Ba2ZnIrO6 (Fm-3m, no. 225) (at 300 K) was studied in r2SCAN meta-GGA, where its frequency below which phonons contribute 50% of κ_L equals 77 cm-1 and its frequency below which phonons contribute 90% of κ_L equals 186 cm-1. Within r2SCAN+U, NiTeO4 (Imma, no. 74) (at 600 K) is found to have a frequency below which phonons contribute 50% of κ_L of 68 cm-1 and a frequency below which phonons contribute 90% of κ_L of 161 cm-1. Within r2SCAN+U, CoMnTeO6 (P42nm, no. 102) (at 300 K) is found to have a frequency below which phonons contribute 50% of κ_L of 91 cm-1 and a frequency below which phonons contribute 90% of κ_L of 179 cm-1. Within r2SCAN meta-GGA, AgBi2RuO8 (Cmmm, no. 65) (at 600 K) is found to have a frequency below which phonons contribute 50% of κ_L of 59 cm-1 and a frequency below which phonons contribute 90% of κ_L of 164 cm-1. Within r2SCAN meta-GGA, CaZrGeO5 (P-1, no. 2) (at 600 K) is found to have a frequency below which phonons contribute 50% of κ_L of 90 cm-1 and a frequency below which phonons contribute 90% of κ_L of 573 cm-1. Ra2H2Te (I4/mmm) (at 300 K) was studied in r2SCAN+rVV10, where its frequency below which phonons contribute 50% of κ_L equals 43 cm-1 and its frequency below which phonons contribute 90% of κ_L equals 76 cm-1. Zn4Te3Se (P-43m, no. 215) (at 600 K) was studied in r2SCAN+rVV10, where its frequency below which phonons contribute 50% of κ_L equals 34 cm-1 and its frequency below which phonons contribute 90% of κ_L equals 83 cm-1. Within r2SCAN+rVV10, Ge2Sb2Se5 (P-3m1, no. 164) (at 300 K) is found to have a frequency below which phonons contribute 50% of κ_L of 51 cm-1 and a frequency below which phonons contribute 90% of κ_L of 95 cm-1. ThWO4(TeO3) (P21/c, no. 14) (at 300 K) was studied in r2SCAN meta-GGA, where its frequency below which phonons contribute 50% of κ_L equals 56 cm-1 and its frequency below which phonons contribute 90% of κ_L equals 347 cm-1. NdHO (P4/nmm, no. 129) (at 300 K) was studied in r2SCAN meta-GGA, where its frequency below which phonons contribute 50% of κ_L equals 59 cm-1 and its frequency below which phonons contribute 90% of κ_L equals 130 cm-1. Within r2SCAN meta-GGA, Ga3VO7 (R3m, no. 160) (at 300 K) is found to have a frequency below which phonons contribute 50% of κ_L of 67 cm-1 and a frequency below which phonons contribute 90% of κ_L of 210 cm-1. BiFeSbO6 (P312, no. 149) (at 600 K) was studied in r2SCAN+U, where its frequency below which phonons contribute 50% of κ_L equals 59 cm-1 and its frequency below which phonons contribute 90% of κ_L equals 224 cm-1. Within r2SCAN meta-GGA, MgGaRhO4 (Imma) (at 300 K) is found to have a frequency below which phonons contribute 50% of κ_L of 85 cm-1 and a frequency below which phonons contribute 90% of κ_L of 193 cm-1. Within r2SCAN meta-GGA, FeON (I4/mmm, no. 139) (at 300 K) is found to have a frequency below which phonons contribute 50% of κ_L of 112 cm-1 and a frequency below which phonons contribute 90% of κ_L of 245 cm-1. Hf2N2Se (P63/mmc, no. 194) (at 300 K) was studied in r2SCAN meta-GGA, where its frequency below which phonons contribute 50% of κ_L equals 97 cm-1 and its frequency below which phonons contribute 90% of κ_L equals 172 cm-1. Within r2SCAN+U, Ni2PdF6 (P42/mnm, no. 136) (at 300 K) is found to have a frequency below which phonons contribute 50% of κ_L of 76 cm-1 and a frequency below which phonons contribute 90% of κ_L of 174 cm-1. Ca3Cr3N5 (P-1, no. 2) (at 600 K) was studied in r2SCAN meta-GGA, where its frequency below which phonons contribute 50% of κ_L equals 58 cm-1 and its frequency below which phonons contribute 90% of κ_L equals 200 cm-1. Within r2SCAN meta-GGA, Ca2NBr (R-3m, no. 166) (at 600 K) is found to have a frequency below which phonons contribute 50% of κ_L of 84 cm-1 and a frequency below which phonons contribute 90% of κ_L of 235 cm-1. Within r2SCAN meta-GGA, Sr2CaO3 (Fddd, no. 70) (at 600 K) is found to have a frequency below which phonons contribute 50% of κ_L of 51 cm-1 and a frequency below which phonons contribute 90% of κ_L of 121 cm-1. BaCuSi2O6 (I41/acd, no. 142) (at 300 K) was studied in r2SCAN meta-GGA, where its frequency below which phonons contribute 50% of κ_L equals 119 cm-1 and its frequency below which phonons contribute 90% of κ_L equals 394 cm-1. TiTa3O6 (R-3, no. 148) (at 300 K) was studied in r2SCAN+U, where its frequency below which phonons contribute 50% of κ_L equals 50 cm-1 and its frequency below which phonons contribute 90% of κ_L equals 98 cm-1. FeSi-type OsSi (P213) (at 300 K) was studied in r2SCAN meta-GGA, where its frequency below which phonons contribute 50% of κ_L equals 73 cm-1 and its frequency below which phonons contribute 90% of κ_L equals 159 cm-1. Within r2SCAN meta-GGA, TmNiSb (F-43m, no. 216) (at 600 K) is found to have a frequency below which phonons contribute 50% of κ_L of 67 cm-1 and a frequency below which phonons contribute 90% of κ_L of 146 cm-1. TiSn9O20 (C2/m, no. 12) (at 600 K) was studied in r2SCAN meta-GGA, where its frequency below which phonons contribute 50% of κ_L equals 84 cm-1 and its frequency below which phonons contribute 90% of κ_L equals 204 cm-1.